Calculated properties

Formula & Case & Method & Magnetic moment enclosed by the atom-centred spheres of the SiH at a simulation time of 110.43 fs [μB] \\
\hline
hydrogen-terminated silicon (111) surface with one H on each topmost atom & recoil ejection of SiH from the surface, SiH group with 3 Si–Si bonds to the solid and its Si at 1.50 Å below the outermost atom, launched as a whole with 8.74 eV along the outward normal, 1.15 nm² surface cell, T = 0 K, single trajectory & r2SCAN molecular dynamics & 0.28 \\